Calculated properties

monoclinic Mg$_5$MnS$_6$ (space group C2/m)
functional: r2SCAN
hole mass (along [101]): 1.7 m_e
hole mass (along b): 2.2 m_e
hole mass (along [10−1]): 2.8 m_e